First-principles data

MnFeCoPd [P4mm] was studied in r2SCAN meta-GGA (remark: doubtful: it relaxed to a cell whose proportions differ from the given one's by over 8%), where its elastic constant C12 equals 104.1 GPa, its elastic constant C13 equals 129.8 GPa, its elastic constant C33 equals 191.3 GPa, its elastic constant C44 equals 112.8 GPa, its largest spin moment on one atom equals 3.856 μB and its Poisson's ratio (Hill average) equals 0.290.

Cl on the S site (site 3 of 5) in a sheet of Hf2Zr2S5Te3 (1 in 15) was studied in DFT (PBEsol), where its work function equals 4.89 eV.

Within HSE06 hybrid DFT, the (110) surface of GeSiC [I41md] (3.6 Å film) (remark: doubtful: it includes the strain energy of another functional's geometry) is found to have a surface energy of 1.43 J/m².

Within HSE06 hybrid DFT, an YFe4Ge2(100) slab [P4_2/mnm] (3.6 Å film) is found to have a theoretical band gap of 0.00 eV.

Within DFT (PBEsol), the (001) surface of PtCu5 [P2/m] (6.2 Å film) is found to have a surface energy of 1.77 J/m².

Within optB88-vdW, ZrSe2 [C2/m] is found to have a density of states within about 0.4 eV of the Fermi level of 0.259 states/eV per atom.

A neutral O vacancy (site 5 of 8) in Cd4Sn5GeO16 [P-1] (26-atom cell, from the pure elements) was studied in WC (remark: doubtful: it includes the strain energy of another functional's geometry), where its formation energy equals 2.54 eV.

Within PET-OMat-S (machine-learned potential), Rh4PtAl5 [P4/mmm] is found to have a lowest optical phonon at the zone centre (negative if imaginary) of 55.69 cm⁻¹.